According to ωB97M-V//ωB97X-D3(BJ), the gas-phase dissociative electron attachment e⁻ + TeH(hmds) → Te(hmds) + H⁻ (hmds: bis(trimethylsilyl)amido) (remark: not checked against measurements) has a reaction threshold energy from thermochemistry at 0 K of 1.79 eV.